Calculated properties

* OsBaAsO6 (P312, No. 149): r2SCAN+rVV10 (remark: not the ground state) mean atomic volume 14 Å^3/atom
* rubidium zinc indium bromide (RbZnInBr6) (P312, No. 149): PET-OMAD-S (machine-learned potential) ΔHf -1.2 eV per atom
* Zr4CSb2P (P-3m1, No. 164): HSE06 mean atomic volume 19 Å^3/atom
* TaGeSb (P4/nmm, No. 129): PBEsol bulk resistivity at room temperature 47 μΩ·cm
* Cd2Cs2SSe2 (C2/m, No. 12), +1% biaxial strain in the (100) plane: r2SCAN strain energy per atom 0.774 meV/atom, mean biaxial stress (tension positive) 0.369 GPa
* Ga4NP2Sb (P3m1, No. 156), -1% uniaxial strain along [1-100]: AM05 density of electronic states g(E) within roughly 0.2 eV on either side of the Fermi level 0.122 states/eV per atom
* Heusler TiRu2Sn (Fm-3m): SevenNet-l3i5 (machine-learned potential) lowest zone-center optical phonon frequency (negative if imaginary) 110.3 1/cm
* TaNbGe (I4mm), on the lattice of TaNbSn: HSE12s density of electronic states g(E) within roughly 0.2 eV on either side of the Fermi level 0.360 states/eV per atom, Fermi velocity averaged over the Fermi surface 5.875 10⁵ m/s